* InMoO4F (space group C2/m): GW (G₀W₀@r2SCAN) calculated bandgap energy 6.6 eV
* Y2Co2Sn (space group Cmmm): HSE06 calculated bandgap energy 0.0 eV
* YVS4 (space group P-1): HSE06 calculated bandgap energy 2.2 eV
* Li4CaP2 (space group R-3m): HSE06 calculated bandgap energy 1.7 eV
* Mg2Ni3As (space group R-3m): r2SCAN calculated bandgap energy 0.0 eV
* As2O3 (space group P21): HSE06 calculated bandgap energy 4.6 eV [expt.: As2O3 (monoclinic, P21/c): band gap = 4.0 eV]
* La4AuSeS2 (space group P2/m): r2SCAN+rVV10 calculated bandgap energy 0.0 eV
* CuReBr6 (space group C2/m): HSE06 calculated bandgap energy 0.4 eV
* Ti2Ru3Ga (space group P4/mmm): r2SCAN calculated bandgap energy 0.0 eV
* K4ZrS4 (space group P-1): HSE06 calculated bandgap energy 4.1 eV
* AgHg2GaTe4 (space group I-42m): HSE06 calculated bandgap energy 0.6 eV
* SrMg2CoH8 (space group P-3m1): HSE06 calculated bandgap energy 0.0 eV